AgCsSe (P4/nmm, No. 129) by DFT-LDA => heat of formation -0.7 eV/atom
CdI2-type vanadium diiodide, uniaxial strain ε = +3% along [1-100] by r²SCAN+D3(BJ) => V/N 33 Å3/atom
BTe (P-3m1, No. 164) by PBEsol0 => calculated band gap 2.8 eV
AuInO2 (R-3m, No. 166) by LDA+U => density of electronic states g(E) within roughly 0.2 eV on either side of the Fermi level 0.133 states/eV per atom
Zn4InHg3Al4 (I4mm) by HSE => calculated band gap 0.0 eV
Li3PS4 (lithium thiophosphate) (P-43m, No. 215) by r²SCAN => heat of formation -1.1 eV/atom
VPt3 (Pm-3m), +2% uniaxial strain along [111], other dimensions held by MEAM (force field) (remark: without LO-TO splitting) => highest phonon wavenumber at q = 0 (without LO–TO splitting) 244 cm^-1
InMg2Zn (Cmmm, No. 65), in the Mg2AuIn lattice by WC (remark: doubtful) => avg. Fermi velocity vF 9.854 10⁵ m/s
Mo2W (P-1, No. 2), under biaxial strain of +3% in the (010) plane by GGA-PBEsol => V/N 16 Å3/atom
CMg2Rh6 (Fm-3m, No. 225) by SCAN+rVV10 => heat of formation -0.3 eV/atom
La4Sc (R-3m, No. 166), at p = 0.5 GPa by HSE => V/N 35 Å3/atom
MgCd4Te5 (R3m) by r²SCAN => V/N 35 Å3/atom
Al3AsInPSb2 (Amm2, No. 38) by PBEsol+D3(BJ)-ATM => longitudinal sound speed in the polycrystalline material 4.924 km/s, polycrystalline shear wave velocity 2.672 km/s, Debye temperature (elastic) 300.8 K
AgCd2GaSe4 (I-42m, No. 121) by PET-OMAD-S (machine-learned potential) (remark: without LO-TO splitting) => highest phonon wavenumber at q = 0 (without LO–TO splitting) 231 cm^-1
AuRbS (P-6m2, No. 187), in the RbAgS lattice by DFT-LDA => density of electronic states g(E) within roughly 0.2 eV on either side of the Fermi level 0.062 states/eV per atom
Al3Ga3S3Se2Te (P31m, No. 157) by r²SCAN+D3(BJ) => calculated density 3.833 g/cm³, average nearest-neighbour interatomic distance 2.405 Å, unit-cell parameter a 6.449 Å, c-axis lattice parameter 8.081 Å, mean separation ⟨d⟩ between tellurium and its 3 closest neighbors 2.613 Å, mean separation ⟨d⟩ between selenium and its 3 closest neighbors 2.434 Å
ZrWN (P31m), on the lattice of TiWN by DFT-LDA => density of electronic states g(E) within roughly 0.2 eV on either side of the Fermi level 0.291 states/eV per atom
MoSi4W (P4/nmm, No. 129) by DFT-LDA => V/N 13 Å3/atom
chalcopyrite zinc silicon nitride, at p = 1.5 GPa by PBEsol+D3(BJ) => calculated smallest direct gap 3.366 eV
NbMn4Al (F-43m) by rSCAN => magnetization M 2.0 Bohr magnetons per atom
AlBi2Ga (R3m, No. 160) by r²SCAN => lowest optical phonon frequency at Γ (imaginary shown as negative) 33.76 cm^-1
CHf2N4 (P-3m1, No. 164) by PBE0 => calculated smallest direct gap 4.638 eV
Cl5SbSr4 (Immm, No. 71), in the Ba4SbCl5 lattice by HSE => calculated band gap 2.3 eV
Ba2CoFeMn2P4 (C222, No. 21), at p = 9 GPa by WC => density of electronic states g(E) within roughly 0.2 eV on either side of the Fermi level 0.642 states/eV per atom
BiCoS (Pmn21, No. 31) by PBEsol+DMFT => largest paramagnetic-state d-shell local moment at long times 0.187 Bohr magnetons, max. instantaneous d moment 1.386 Bohr magnetons, ratio of the quasiparticle effective mass to the band mass 1.434
GeLi2S4Sr (I-42m, No. 121) by HSE => calculated smallest direct gap 3.136 eV [experiment: band gap 3.75 eV (tetragonal)]
Ruddlesden-Popper Ba2SnO4 (I4/mmm), +1% uniaxial strain along [001] by HSE => calculated smallest direct gap 4.720 eV, total energy per atom referenced to zero strain 0.709 meV/atom, uniaxial stress σ (positive in tension) 1.480 GPa
GaIn3LuN5 (R3m, No. 160) by HSE => calculated smallest direct gap 1.241 eV
CsLuSeTe (R3m, No. 160) by GGA-PBEsol => V/N 33 Å3/atom
Cd4HgS4Te (Imm2), +1% biaxial strain in the (001) plane by HSE => calculated band gap 1.1 eV
α-titanium (P63/mmc, No. 194), under biaxial strain of +1.2% in the (10-10) plane by GGA-PBEsol (remark: without LO-TO splitting) => highest phonon wavenumber at q = 0 (without LO–TO splitting) 174 cm^-1
Ga2In3P3Sb2 (R3m, No. 160) by HSE => heat of formation -0.2 eV/atom